Computed values

Task: estimate the HSE06 result for Mg2GaPN4 in No. 31.
Answer: computed direct band gap 4.05 eV

Q: What does r²SCAN give for Lu3Co2Cd in P4/mmm?
A: The net magnetization is 0.00 Bohr magnetons per atom.

Q: What does r²SCAN give for the (100) surface plane of IrAl5 intermetallic in No. 140?
A: The work function Φ is 4.28 eV.

Task: estimate the r2SCAN+rVV10 result for VTeS in No. 160.
Answer: sliding barrier ΔE_slide 3.11 meV/Å² and interlayer slip barrier (harder-to-shear interface if there are two) 3.11 meV/Å²

Q: What does r²SCAN give for the (100) surface plane of Mg4InGa7Sn4N16 in No. 82?
A: The surface energy σ is 2.08 J/m^2.

Q: What does r2SCAN+rVV10 give for potassium tantalum nickel selenide (K2TaNiSe4) in No. 15?
A: The D_calc is 4.66 g/cm3, the formation energy ΔEcp relative to the most competing phases is 27 meV atom⁻¹ and the cohesive energy is 4.28 eV atom⁻¹.

Task: estimate the r2SCAN+rVV10 result for CsYI4 in C2/c.
Answer: net magnetization 0.00 Bohr magnetons per atom

Task: estimate the r²SCAN result for YB2C2 in P4/mbm.
Answer: average volume per atom 10.2 Å^3/atom

Task: estimate the r²SCAN result for silver nickel fluoride (Ag2NiF4) in No. 55.
Answer: D_calc 6.47 g/cm3, formation energy ΔEcp relative to the most competing phases 0 meV atom⁻¹ and cohesive energy 3.61 eV atom⁻¹

Task: estimate the r2SCAN+rVV10 result for yttrium molybdenum carbide (YMoC2) in No. 62.
Answer: average volume per atom 12.9 Å^3/atom

Q: What does r²SCAN give for Ba8AgZn7(CO3)8F16 in No. 174 (remark: the magnetic order is undecided)?
A: The net magnetization is 0.02 Bohr magnetons per atom.

Q: What does r²SCAN give for lanthanum magnesium rhodium oxide (La2MgRhO6) in No. 14?
A: The D_calc is 6.76 g/cm3, the formation energy ΔEcp relative to the most competing phases is -34 meV atom⁻¹ and the cohesive energy is 6.00 eV atom⁻¹.

Task: estimate the r²SCAN result for Sr2HfS4 in Pbam.
Answer: D_calc 4.57 g/cm3, formation energy ΔEcp relative to the most competing phases 22 meV atom⁻¹ and cohesive energy 5.29 eV atom⁻¹

Task: estimate the r²SCAN result for cadmium tantalum oxide (Cd2Ta2O7) in No. 12.
Answer: D_calc 6.82 g/cm3, formation energy ΔEcp relative to the most competing phases 74 meV atom⁻¹ and cohesive energy 5.88 eV atom⁻¹

Task: estimate the RPBE result for the (0001) surface plane of yttrium germanide (Y5Ge3) in No. 193.
Answer: RPBE adsorption energy of H -1.16 eV

Task: estimate the HSEsol result for GeTe in No. 216.
Answer: D_calc 4.53 g/cm3
Experimentally, GeTe (R3m) has a density of 6.19 g/cm³ (298 K).

Task: estimate the r²SCAN result for an isolated P solute atom in Hf5BN4 in No. 87.
Answer: solution energy of P on the N site -0.42 eV, E_sol(P_N) at the solubility limit 2.30 eV and change in supercell volume on replacing one nitrogen atom with phosphorus 12.0 Å^3

Task: estimate the r2SCAN+rVV10 result for a neutral Zr vacancy in ZrTeSe in P21/m (Zr-rich).
Answer: E_f 5.14 eV

Task: estimate the r²SCAN result for the (150) surface plane of HfPtZn2 intermetallic in No. 63.
Answer: surface energy σ 1.48 J/m^2

Task: estimate the r²SCAN result for KCu4AsS4 in No. 4.
Answer: E_f -0.47 eV atom⁻¹

Task: estimate the the study of a defect (r2SCAN+rVV10, against HSE06's band edges) result for an interstitial cadmium atom in magnesium indium tin arsenide (MgIn2SnAs4) in No. 121.
Answer: defect formation energy at mid-gap under the most favorable growth conditions 1.49 eV and formation energy of the interstitial with the Fermi level at midgap, referenced to the pure element 1.23 eV

Task: estimate the HSE06 result for Y27GeN26 in No. 225 (remark: the magnetic order is undecided).
Answer: maximum atomic magnetic moment μ_max 0.30 μ_B and magnetic polarization J 0.01 T

Q: What does r²SCAN give for CrNi12Zn3 intermetallic in No. 123?
A: The shear modulus μ is 88 GPa and the modulus of elasticity is 230 GPa.

Q: What does r2SCAN+rVV10 give for Zn2InPN4 in Pmn21 (remark: no self-trapped carrier was found)?
A: The stabilisation energy of the self-trapped hole relative to the delocalised hole is 0.00 eV.